Simulation summary

Calculations on holes in monazite LaPO₄ with r²SCAN+SOC yield a S (600 K, doping 1e+18 cm⁻³) of 764 μV/K, a S (600 K, doping 1e+19 cm⁻³) of 566 μV/K, a S (600 K, doping 1e+20 cm⁻³) of 368 μV/K and a S (600 K, doping 1e+21 cm⁻³) of 180 μV/K.
Calculations on electrons in the conduction band of lutetium gallium oxide (LuGaO₃) (P6₃cm) with r²SCAN+SOC yield a S (600 K, doping 1e+18 cm⁻³) of -454 μV/K, a S (600 K, doping 1e+19 cm⁻³) of -261 μV/K and a S (600 K, doping 1e+20 cm⁻³) of -103 μV/K.